DFT results

Compound, Space group, Functional, Permittivity at 633 nm (ε1), Permittivity at 633 nm (ε2)
La4SbP2Se, P2/m, r²SCAN+rVV10, 8.4, 6.3
LaMo2Ge2C, P4/mmm, r²SCAN, 3.5, 22
BaPdAlSi2, I-4m2, r²SCAN, 6.5, 18
Ba2Al7Si, P-4m2, r²SCAN, 3.1, 30
inverse Heusler Fe2MnGa, -, r²SCAN, 1.5, 15
ZnGaCr4S8, F-43m, r²SCAN, 9.6, 2.2
CuAsTe, Pnma, r²SCAN, 9.7, 12
SbAs3, R3m, r²SCAN+rVV10, 8.0, 31
Ca3YRh8, R3m, r²SCAN, -19, 21
Ca2YCu4Ge4, Immm, r²SCAN, 2.2, 13
Ca2LaNi6Zn9, P6/mmm, r²SCAN, -3.7, 17
V8Cr2Ir, C2/m, r²SCAN, -0.07, 30
CaZr2H7, I4mm, r²SCAN, 1.7, 9.2
Y4BCl5, C2/m, r²SCAN+rVV10, 5.9, 6.0
Pd2IrTe6, P-31m, r²SCAN+rVV10, -5.0, 22
ordered TiSe0.5S1.5, Pm, r²SCAN+rVV10, 3.1, 18
La2Mg3Co2Al, Cm, r²SCAN, 3.2, 19
TiTa3Co2, Fmm2, r²SCAN, -1.9, 28
ZrGaAl, P-6m2, r²SCAN, 7.4, 20
LaNiZn, C2/m, r²SCAN, -4.1, 18
YCu2Al, R-3m, r²SCAN, -6.5, 13
BaPdCu, P-6m2, r²SCAN, 4.5, 12
ZrFe4P2, P4_2/mnm, r²SCAN, 2.0, 18
Ca2Ag2Zn15, R-3m, r²SCAN, -13, 21
Y2TiIr4Ge3, P-4m2, r²SCAN, 9.0, 15
Sc6Ni2Pd, Immm, r²SCAN, -1.5, 20
NaCuCoO4, P2/m, r²SCAN+U, 3.6, 9.4
Cu3Ag, P4/nmm, r²SCAN, -11, 6.1
V2RhIr, Amm2, r²SCAN, 15, 44
Ba2Rh4BiSb3, P-4m2, r²SCAN, -1.8, 11
Nb2RuAl3, P63/mmc, r²SCAN, -0.44, 25
Ba2PtAu3In4, P-4m2, r²SCAN, -13, 15